Computed values

r2SCAN+rVV10 run on amorphous Si₃N₄ with NH₂ and NH surface densities of 4.3 and 4.3 nm⁻², etch step (*N)3Si(OH) + H2O(g) + H2O(g) → (*N)2Si(OH)2 + *NH + H2O(g) (H2O breaking the Si-N back bond, with a second H2O as the proton's relay), Si site with initial bond lengths Si-O 1.65 Å and Si-N 1.74, 1.75, 1.77 Å, breaking the 1.75 Å bond, 1.16 nm² cell (remark: one patch of a glass that a learned potential made; one site of one small amorphous model; the surface is metastable, as it has a lower form) finished: change in zero-point energy from the adsorbed reactant to the transition state = -0.08 eV, change in zero-point energy from the separated reactants to the transition state = 0.12 eV, ZPE contribution to E_coads of both molecules before reaction = 0.20 eV